Ag2ZnMnO4 (P2/m) was studied in r²SCAN+U, where its energy of formation equals -1.24 eV/atom.

Li2SnSe3 (Cc) was studied in r²SCAN+rVV10, where its energy of formation equals -0.95 eV/atom.